Task: estimate the r²SCAN result for Ti incorporated on the Si sublattice in fluorite-type NiSi₂ (substitution level 1/16).
Answer: ΔE_sub -0.6 eV